DFT results

RPBE//rev-vdW-DF2 gives the reaction RhCp(CO)2* → Rh(cyclo[CCHCHCHCH])(CO)2* + H* on Rh(211) (remark: this method puts whole depositions too far uphill; a bond is so stretched that an adsorbate may be little more than its pieces) a reaction energy (each species adsorbed separately) of 0.30 eV. PBE0-D3(BJ)//ωB97X-D3(BJ) predicts that dissociative electron ionisation of an isolated SbCl$_3$(NH$_3$) molecule giving neutral SbCl$_2$(NH$_3$), Cl⁺ and 2 outgoing electrons (remark: not checked against measurements) has a thermochemical threshold energy at 0 K of 16.42 eV. harmonic transition-state theory on r2SCAN+rVV10//rev-vdW-DF2 predicts that the formation of PH* and H* from PH$_2$* on the Mo/N-terminated β-Mo$_2$N(001) slab (remark: the same calculation in rev-vdW-DF2 missed its lab check on barriers; the program warned about an electronic state; the saddle is mainly another motion than the bond's breaking) has a log10 of the backward rate constant in s⁻¹ (300 °C, per site at unit coverages) of 1.8. DFT-PBEsol gives H atoms randomly occupying interstitial sites in Al$_3$Sc (Pm$\bar{3}$m, #221) (defect-to-lattice-site ratio 12.0:100, DFT site search used to set the initial position) (remark: the interstitials may not be on their most stable site) a typical distance from H to the nearest H of 3.03 Å, a typical distance from H to the nearest Sc of 2.05 Å, a typical distance from H to the nearest Al of 1.85 Å, a typical distance from Sc to the nearest Sc of 4.02 Å, a typical distance from Sc to the nearest Al of 2.83 Å and a typical distance from Al to the nearest Al of 2.82 Å. PBE0-D3(BJ) gives the gas-phase reaction Rh(Me-amd)(C2H4)2 + NH3 → Rh(NH2)(C2H4)2 + HMe-amd (Me-amd: N,N'-dimethylacetamidinato) (remark: not checked against measurements; the saddle lies below the separated products; the barrier from the reactants' complex may be much higher) an activation enthalpy at 298 K (one step, from separated reactants) of -8.6 kJ/mol and an activation entropy at 298 K and 1 bar (one step, from separated reactants) of -183 J/(mol K). DFT-r2SCAN gives an O atom (bonded to 2 In and 1 Zn; 2.84 Å from the defect) at interstitial H (charge -1; as H on metal; nearest metals In at 1.8 Å, In at 1.9 Å, Ga at 3.1 Å, Ga at 3.3 Å and In at 3.3 Å) in amorphous In-Ga-Zn oxide (In:Ga:Zn = 10:1:1) (remark: such values missed their lab check; a learned potential made the glass; usually not the lowest form at this charge; includes a lasting rearrangement of the glass) a quadrupole coupling C_Q of ¹⁷O of 5.27 MHz and a field-gradient asymmetry η of 0.07. rev-vdW-DF2 gives Co(iPr-amd) adsorbed on Co(0001) (iPr-amd: N,N'-diisopropylacetamidinate) a net Bader charge on the adsorbate of -0.16 e, a work function change on adsorption (one adsorbate per 1.33 nm²) of -1.42 eV and a highest harmonic wavenumber of the adsorbate of 3057 cm-1. scalar-relativistic ωB97M-V predicts that the Li + Kr system (two neutral atoms in free space) (lowest-lying state found, central collision (b = 0), energy in the centre-of-mass frame) (remark: not checked against measurements) has a distance of closest approach (at 1 eV) of 1.979 Å, a distance of closest approach (at 3 eV) of 1.666 Å, a distance of closest approach (at 10 eV) of 1.343 Å, a distance of closest approach (at 30 eV) of 1.038 Å, a distance of closest approach (at 100 eV) of 0.710 Å and a distance of closest approach (at 300 eV) of 0.4884 Å. PBE0-D3(BJ)//ωB97X-D3(BJ) predicts that Cl atom loss from gaseous ScCl$_2$(SH) to form ScCl(SH) (remark: not checked against measurements) has a bond dissociation energy at 0 K of 5.15 eV. DFT-HSE06 gives Sn_Ga accompanied by added F near the interface of an a-SiO$_2$ layer on a-InGaZnO$_4$ (model #2) (depth in a-InGaZnO$_4$ = 2.5 Å, relative to interface 1) (remark: one site in one model) a net spin moment (charge state +1) of 1 μB and a largest Hirshfeld spin of one atom, on Sn (charge state +1) of 0.40 μB. ωB97M-V//ωB97X-D3(BJ) gives the gas-phase dissociative electron attachment e⁻ + HfF(OH)3 → Hf(OH)3⁻ + F (remark: not checked against measurements) a thermochemical threshold energy at 0 K of 6.51 eV. r2SCAN+rVV10 predicts that Cu on Mo's site in free-standing monolayer 2H-MoSe2 (remark: not checked against measurements) has a formation energy when neutral (from fcc Cu and bcc Mo) of 4.87 eV. rev-vdW-DF2//r2SCAN+rVV10 predicts that the etch step *AlF2 + HF(g) → *AlF2-F + H (on 1 O) (HF splitting its H-F bond) on fluorinated α-Al2O3(0001), with 5.1 terminal F and 5.1 bridging F per nm² (1.37 nm² surface cell) (remark: not checked against measurements; a higher saddle may lie on the way) has an activation barrier (from the adsorbed state) of 0.65 eV and a transition-state energy (relative to the separated reactants) of -0.10 eV. HSE06 ΔSCF on r2SCAN geometries gives C-site O next to C-site B in 4H-CSi (4H polytype, charge +1, on the C site with 4 Si at 1.89 Å and the C site with 4 Si at 1.88 to 1.90 Å, atom: B with 4 Si at 1.85 to 1.95 Å, part of the defect) (remark: such values missed their lab check, which had only other elements) a core-level B 1s binding-energy shift (relative to B on Si's site at charge -1) of -2.85 eV. RPBE on rescaled rev-vdW-DF2 geometries predicts that a single N-for-Ta substitution 3.3 Å under the terminating Si plane of TaSi$_2$(10$\bar{1}$2) (N moves off-site on relaxation) (remark: the same calculation in rev-vdW-DF2 missed its lab check on pure metals) has a substitution energy (N taken from gaseous NH3 minus 3/2 H2, Ta returned to solid Ta) of 4.55 eV and a segregation energy (from the like site 4.2 Å deep, negative if this site is favored) of -0.71 eV. LAK ΔSCF on r2SCAN geometries predicts that an In atom (with a share of the trapped electrons; neighbours O at 2.06, 2.15 and 2.49 Å; nearest metal Zn at 2.56 Å; 1.89 Å from the defect) at an O vacancy holding one H (charge -1; as H on metal; the missing O was bonded to 1 In and 2 Zn; nearest metals Zn at 1.2 Å, In at 1.9 Å, Zn at 2.1 Å, Ga at 3.1 Å and Zn at 3.7 Å) in amorphous InGaZnO4 of low density (5.53 g/cm³) (remark: not checked against measurements; a learned potential made the glass; metals trap two of the electrons, and in HSE06 such forms are almost never as stable as charge +1; includes a lasting rearrangement of the glass; without the cell's charged background, about 0.2 eV higher per unit of positive charge) has a core-level In 3d binding-energy shift (relative to its element's mean in the defect-free film) of -0.40 eV. optB88-vdW//rev-vdW-DF2 predicts that the elementary step RuF5* + Si* → RuF4* + SiF* on Ru(0001) (remark: the same calculation in rev-vdW-DF2 missed its lab check) has an activation barrier from the separately adsorbed reactants of 0.43 eV. rev-vdW-DF2 gives decomposition of adsorbed CHC to adsorbed CH and adsorbed atomic carbon on Al/Co-terminated CoAl(110) (remark: not checked against measurements) a reaction energy (each species adsorbed separately) of 0.10 eV. transition-state theory on optB88-vdW//r2SCAN+rVV10 predicts that the reaction Ru(EtCp)(NC4H4) → C11H12NRu* + H* (by C-H scission; Ru(EtCp)(NC4H4) = (ethylcyclopentadienyl)(pyrrolyl)ruthenium) on Cu$_2$O(100) surface bearing 5.6 bridging OH groups per nm², representing the native oxide of copper (lateral cell area 1.43 nm², under 10 Pa of gas) (remark: r2SCAN+rVV10 missed its lab check on sticking probabilities; with estimated vibrations) has a log10 of the rate constant of the reaction from the adsorbed state in s⁻¹ (250 °C) of -1.8. rev-vdW-DF2 predicts that tellurium atom replacing sulfur in a free-standing GaS monolayer (remark: not checked against measurements) has a formation energy when neutral (from solid Te and α-S) of 0.90 eV. r2SCAN+rVV10//rev-vdW-DF2 predicts that C$_2$H$_6$/CoSi$_2$(110) with mixed Co/Si termination (remark: the same calculation in rev-vdW-DF2 missed its lab check on binding energies) has a harmonic free energy of adsorption at 10 Pa (200 °C) of 0.66 eV, a harmonic free energy of adsorption at 10 Pa (300 °C) of 0.85 eV and a harmonic free energy of adsorption at 10 Pa (400 °C) of 1.04 eV. PBE0-D3(BJ) gives gaseous LaCl2(OMe) a La-Cl distance (centre to ligand) of 2.614 Å, a La-O distance (centre to ligand) of 2.075 Å, an intrinsic atomic orbital charge on the central La of 1.23 e and a Bader charge on the central La of 2.13 e. ωB97M-V//ωB97X-D3(BJ) gives the gas-phase dissociative ionization e⁻ + BH2(OtBu) → BH(OtBu) + H⁺ + 2 e⁻ (remark: not checked against measurements) a thermochemical threshold energy at 0 K of 17.88 eV. DFT-HSE06 gives B at a substitutional site next to Al at a substitutional site in diamond cubic Si (Fd$\bar{3}$m, #227) (charge -1, spin 1/2, about C3v symmetry, nucleus: Si with 3 Si at 2.34 to 2.37 Å and 1 Al at 2.46 Å, 3.99 Å from the atom with the most spin, mean of 3 alike) (remark: probably depends on the cell's size; the isotropic part lacks core polarization) an isotropic ²⁹Si hyperfine coupling a of -3.14 MHz and an axial ²⁹Si hyperfine coupling b (A∥ = a + 2b) of -2.53 MHz. rev-vdW-DF2 on r2SCAN+rVV10 geometries gives the reaction Si-CH3 + HBr → Si-Br + CH4 of one molecule with one Si-CH3 bond in hydrogenated amorphous silicon carbonitride (a-SiCN:H, 39 at.% H, Si$_{36}$N$_{22}$C$_{28}$H$_{54}$ cell) (scissile bond of 1.87 Å chosen to give a low-energy product, attacked Si center bearing 2 N and 2 C, departing C bearing 3 H and 1 Si, angled 110°, 111° and 113° from that bond) (remark: the same calculation in r2SCAN+rVV10 missed its lab check on reaction energies; the glass is a bond-switching model) a reaction energy (from the free gas and the empty glass, with the by-product removed to the gas, negative if favourable) of -1.31 eV. r2SCAN-D4//ωB97X-D3(BJ) gives Cl atom loss from gaseous AgCl(C$_2$H$_4$) to form Ag(C$_2$H$_4$) (remark: not checked against measurements) a bond dissociation energy at 0 K of 4.34 eV. r2SCAN+SOC predicts that Zr2Rh (I4/mcm) (r2SCAN structure) (remark: the lattice has imaginary phonons at 295 K in one or more functionals) has a product ρλ of resistivity and mean free path (constant mean free path, along a) of 10.7 ×10⁻¹⁶ Ω m², a product ρλ of resistivity and mean free path (constant mean free path, along c) of 12.4 ×10⁻¹⁶ Ω m² and a product ρλ of resistivity and mean free path (constant mean free path, from the conductivity's mean over directions) of 11.2 ×10⁻¹⁶ Ω m². DFT-r2SCAN predicts that the (311) twin grain boundary of β-Sn (remark: r2SCAN puts another bulk phase lower; may depend on the cell's size; the boundary is a wide layer) has a shortest Sn-Sn distance of 2.91 Å. HSE06 on r2SCAN geometries gives zinc-blende SiC (3C, F-43m) containing 7.6×10²⁰ Sb atoms/cm³ in place of 1.56% of the Si atoms (neutral dopants in a periodic supercell, undoped r2SCAN lattice parameters, without SOC) (remark: not checked against measurements) a Fermi level above the conduction band edge (undoped host with as many electrons in rigid bands) of 0.431 eV and a density of states at the Fermi level (undoped host with as many electrons in rigid bands) of 2.8e+21 per eV per cm³. DFT-r2SCAN gives a Ga atom (bonded to 3 O; to 4 O without the defect; 1.84 Å from the defect) at an O vacancy (charge 0; the missing O was bonded to 2 Ga and 2 Zn; nearest metals Zn at 1.7 Å, Ga at 1.8 Å, Ga at 1.8 Å, Zn at 2.6 Å and Zn at 3.1 Å) in amorphous Ga-Zn oxide (Ga:Zn = 1:1) (remark: such values missed their lab check; a learned potential made the glass) a quadrupole coupling C_Q of ⁷¹Ga of 29.6 MHz and a field-gradient asymmetry η of 0.75. a collision-limit estimate on r2SCAN-D4//PBE0-D3(BJ) gives the gas-phase reaction AuMe(PEt3) → AuMe + PEt3 (remark: not checked against measurements) a log10 of an upper bound on the high-pressure rate constant in s⁻¹ (200 °C) of -4.8, a log10 of an upper bound on the high-pressure rate constant in s⁻¹ (300 °C) of -0.9 and a log10 of an upper bound on the high-pressure rate constant in s⁻¹ (400 °C) of 1.9. DFT-r2SCAN predicts that O-site C next to O-site C in monoclinic O$_2$Zr (charge +2, at a 3-fold site of O, C1 symmetry, atom: one of the defect's two C, with 1 C and 3 Zr as neighbours) (remark: the structure may be metastable in r2SCAN) has an on-site force constant (stiffest axis, with all other atoms held) of 82.1 eV/Å², an on-site force constant (middle axis, with all other atoms held) of 9.87 eV/Å² and an on-site force constant (softest axis, with all other atoms held) of 5.21 eV/Å².